Computed values

- Zn2SeTe [Pmc21], Pm order with 67% unlike pairs: HSE06@PBE calculated band gap 2.0 eV [experiment: ZnSe0.5Te0.5 (alloy, F-43m): band gap = 2.3 eV]